First-principles data

| compound | space group | method | volume [Å³ per atom] |
|---|---|---|---|
| ordered Mg₀.₅Zn₀.₅S | R3m, #160 | r²SCAN | 21.1 |